Computed values

At the r2SCAN meta-GGA level, Si$_4$GeC$_3$ in P-43m (remark: doubtful: it includes the strain energy of another functional's geometry) shows an energy of mixing ΔE$_{mix}$ (reference states: SiGe and SiC, both in space group F-43m) of 427.3 meV/atom.

At the PET-OMat-S (machine-learned potential) level, Si$_2$GeC in P-4m2 (remark: doubtful: the cell and its end members may not have kept one structure) shows an energy of mixing ΔE$_{mix}$ (reference states: SiGe and SiC, both in space group F-43m) of 405.1 meV/atom.